r2SCAN gives Mo7B3 (P63mc) a heat of formation of -0.2 eV atom⁻¹.
r2SCAN predicts that a hexagonal Hf2RuAl3(10-10) slab (P63/mmc) has a surface energy of 1.8 J m-2.
r2SCAN with the coupling to phonons predicts that tetragonal In4As3Se (I-42m) has a r2SCAN electronic specific heat coefficient γ, including any spin-orbit correction of 6.44 mJ/(mol K²).
r2SCAN predicts that the (331) surface plane of gupeiite (Fe3Si) has a surface energy of 2.3 J m-2.
r2SCAN+rVV10 gives tetragonal MgNiIn4 (I4/mcm) a ratio of the two largest principal plasma energies (smaller/larger) of 0.70, a solar absorptivity of a planar surface of 29 %, a visible light transmittance of a film 10 nm thick of 12 %, a plasmonic figure of merit −ε′/ε″ at 633 nm of 0.31, a spectral reflectance at 633 nm of 70 % and an absolute reflectance anisotropy between polarizations at 633 nm of 8 points.
HSE06 gives ilmenite-type MnSnO3 (temperature: 300) (remark: without scattering by spins) a lattice thermal conductivity (LTC) along the highest-LTC direction, HSE06-BTE, 300 K of 8.76 W m-1 K-1, an average isotopically pure lattice thermal conductivity at 300 K (BTE, HSE06) of 8.11 W m-1 K-1, a lattice contribution to the a-axis thermal conductivity at 300 K (HSE06 + BTE) of 8.76 W m-1 K-1, a κ_lat along the b axis at 300 K from the phonon Boltzmann equation in HSE06 of 8.76 W m-1 K-1 and a lattice thermal conductivity along the c axis at 300 K (BTE, HSE06) of 6.61 W m-1 K-1.
r2SCAN+U predicts that GaCrO3 (R-3) has a shear modulus G of 108 GPa and a Young's modulus E of 280 GPa.
r2SCAN, with independent particles predicts that ThCr2Si2-type YIr2Si2 has an optical constant k of the film at 193 nm of 1.97, a film n at 193 nm of 2.02 and a layer thickness d (OD = 3, λ = 193 nm) of 53 nm.
r2SCAN gives tetragonal Ni2Se (P4/nmm) a lowest optical phonon frequency at Γ of 37 cm^-1 and a highest zone-centre vibrational wavenumber excluding the longitudinal-optical (LO) shift of 228 cm^-1.
HSE06 predicts that monoclinic SnSi2O6 (C2/c) has a calculated energy gap of 5.0 eV.
r2SCAN predicts that monoclinic TiNbSbO6 (Cc) has an ion-clamped dielectric constant (r²SCAN) of 5.81.
r2SCAN predicts that monoclinic BaMg2S3 (C2/m) (temperature: 300, grain: 20) has a c-axis lattice thermal conductivity at 300 K from the Boltzmann transport equation with r2SCAN of 1.69 W m-1 K-1.